beta-InCl: calculated and measured properties

Density
- calculated, HSE06: 3.999 g/cm³
- calculated, r2SCAN+rVV10: 3.92 g/cm³
- calculated, PBE: 3.98 g/cm³
- measured: 4.18 g/cm³ (red form)